Calculated properties

crystal; symmetry; system; method; remark; result
B₄Ce; P4/mbm, #127; -; r2SCAN; -; K0 180 GPa
Al₇MnN₁₆Ti₈; P1̄, #2; -; r2SCAN; -; magnetic moment per atom 0.00 Bohr magnetons per atom
B₃O₉Ra₃Y; R3̄, #148; -; r2SCAN; -; "shear modulus 35 GPa; modulus of elasticity 92 GPa"
Ca2Zr3O8; C2/m; interstitial Al; r2SCAN; -; "voltage for inserting one aluminum atom -1.01 V; volume change on inserting one Al atom 14.6 Å^3; difference in total cell magnetic moment (with minus without one interstitial Al atom) 1 μ_B"
BiCl₂NdO₂; P4/nmm, #129; -; HSE06; 4f levels left out; calculated minimum direct energy gap 4.51 eV
CF₅NOS(0 0 1); P1̄, #2; another cut; r2SCAN+rVV10; -; surface formation energy 0.13 J m-2
AsCaLi; F4̄3m, #216; -; derived from HSE06, and from the study of doping limits (r2SCAN, against HSE06's band edges); -; width of the Fermi-level window between the doping limits -1.53 eV
ordered Cd₀.₀₆₂₅Zn₀.₉₃₇₅GeP₂; I4̄, #82; -; r2SCAN; -; "crystallographic density Dx 4.20 g cm⁻³; E_compound − E_competing phases 2 meV atom⁻¹; atomisation energy per atom 3.30 eV per atom"